crystal & space group & functional & remark & log-log slope of magnetic moment versus volume & incompressibility K [GPa] \\
\hline
Sc3CoCu2 & Cmmm, No. 65 & r²SCAN & - & 1.90 & 94.9 \\
MnRhSe4 & P2/m, No. 10 & r²SCAN+rVV10 & - & 0.53 & 50.3 \\
V6CrPt & Amm2, No. 38 & r²SCAN & - & 10.9 & 178 \\
Ti3Co4As4 & Pm, No. 6 & r²SCAN & - & 3.29 & 145 \\
Ti2Cu3Si & P6_3/mmc, No. 194 & r²SCAN & - & 0.51 & 160 \\
La2MnIr4Si3 & P-4m2, No. 115 & r²SCAN & - & 0.76 & 165 \\
YNbSn & P4/nmm, No. 129 & r²SCAN & - & -0.73 & 94.6 \\
WCrIr2 & Pmm2, No. 25 & r²SCAN & - & 1.65 & 294 \\
quaternary Heusler TiFeCoSn & - & r²SCAN & - & 2.04 & 151 \\
Sc6MnCu5 & Immm, No. 71 & r²SCAN & - & 0.55 & 88.5 \\
ScFe2In & Pmma, No. 51 & r²SCAN & - & 0.75 & 94.6 \\
LaFe2Al8 & Pbam & r²SCAN & - & 3.73 & 96.4 \\
La3Al2Sn2 & Immm, No. 71 & r²SCAN & - & -0.40 & 59.1 \\
Ti5V8 & R-3m, No. 166 & r²SCAN & - & 4.58 & 123 \\
Sr2ZnRuO6 & C2/m, No. 12 & r²SCAN & - & 0.06 & 149 \\
Ta2CoNiIr2Zn2 & P-4m2, No. 115 & r²SCAN & - & 1.02 & 232 \\
Zr5FePb3 & P63/mcm & r²SCAN & - & 1.07 & 105 \\
YCoGa3 & Pm-3m & r²SCAN & - & 3.15 & 96.0 \\
ScNiIrSn & F-43m & r²SCAN & - & 1.50 & 166 \\
EuGa & C2/m, No. 12 & r²SCAN & - & 0.06 & 36.3 \\
DyCr2Si2 & I4/mmm, No. 139 & r²SCAN & 4f moments left out & 1.09 & 102 \\
Ca2MnGe2 & C2/m, No. 12 & r²SCAN & - & 0.32 & 54.4 \\
Mg2NiIr5B2 & P4/mbm, No. 127 & r²SCAN & - & 2.10 & 240 \\
CrNi9Al2 & P4/mmm, No. 123 & r²SCAN & - & 2.38 & 200 \\